Zr2TeS3 (C2/m, monoclinic) by r2SCAN+rVV10 -> centre of gravity of the occupied S 3p states with respect to the top of the valence band -3.60 eV
WMoNi2P4 (P-6m2, hexagonal) by r²SCAN -> ħω_p (intraband, unscreened) 3.43 eV, minimum unscreened ħω_p over polarizations 3.36 eV, first (lowest) plasmon energy 22.21 eV, solar-weighted absorptance of an optically thick sample 50 %, light transmittance τ_v of a 10 nm layer 23 %, hyperbolic window width 0.00 eV
GeSi2Se6 (C2/c, monoclinic) by r2SCAN+rVV10 -> mean Bader effective charge Q_B of Ge 1.01 e, mean Bader effective charge Q_B of Si 2.18 e, mean Bader effective charge Q_B of Se -0.89 e
MnCo10B3 (Fm-3m, cubic) by r²SCAN -> V/N 10.0 Å^3/atom